First-principles data

| compound | case | method | remark | energy of segregation from the same kind of site in bulk NiAl to the most stable site (negative if bound) [eV] |
|---|---|---|---|---|
| interstitially N-doped Σ9 (221)[1-10] STGB in NiAl (structure type CsCl) | number of solute atoms per unit GB area = 1.35 nm⁻² | RPBE | not checked against measurements; a lower structure may exist | -1.21 |